formula & symmetry & system & theory & frequency below which phonons contribute 50% of κ_L [1/cm] & frequency below which phonons contribute 90% of κ_L [1/cm] \\
\hline
InCuTe2 & #31 & at 300 K & r²SCAN+rVV10 & 27 & 64 \\
InY3O6 & #148 & at 300 K & r²SCAN & 61 & 155 \\
SnGeO4 & Cmmm & at 600 K & r²SCAN & 113 & 276 \\
SnS2 & #227 & at 300 K & r²SCAN & 40 & 76 \\
VCuO3F & #2 & at 300 K & r²SCAN & 81 & 333 \\
SrMnP2O8 & #147 & at 600 K & r²SCAN+U & 158 & 501 \\
CdLi2GeS4 & #31 & at 600 K & r²SCAN & 33 & 106 \\
Sr3DyRhO6 & R-3c & at 300 K & r²SCAN & 66 & 162 \\
PtSe2F & #2 & at 300 K & r²SCAN+rVV10 & 46 & 111 \\
RuCo3 & #187 & at 600 K & r²SCAN & 136 & 197 \\
MnNiBi2O6 & #15 & at 600 K & r²SCAN+U & 43 & 231 \\
Rb2W3O12Te & #159 & at 600 K & r²SCAN & 64 & 409 \\
V2CrKO7 & #13 & at 300 K & r²SCAN+U & 70 & 308 \\
Ru2Ba5O9Cl2 & #194 & at 300 K & r²SCAN & 44 & 340 \\
AuCuY2O4 & #187 & at 300 K & r²SCAN & 47 & 182 \\
scheelite-type VYO4 & - & at 600 K & r²SCAN & 91 & 287 \\